compound  symmetry  system  theory  remark  result
(110)-oriented CaLa2Zn surface  P4mm  5.2 Å thick film  DFT-HSE06  doubtful: it includes the strain energy of another functional's geometry  surface energy γ 0.6 J m-2
RuCu3Al4  P4/mmm  In at the Al position, 1/16 substitution  DFT-r2SCAN  -  electronic density of states near the Fermi level (within about 0.4 eV) 0.329 states/eV per atom
(110)-oriented HfTiCu surface  P4/nmm  8.6 Å thick film  r²SCAN+rVV10  -  surface energy γ 2.3 J m-2
K3TiTa2O9  P-3m1  neutral Ti on the K site (site 1 of 2), supercell size: 30 atoms, reference: pure elements  DFT-PBEsol  -  E_form -3.7 eV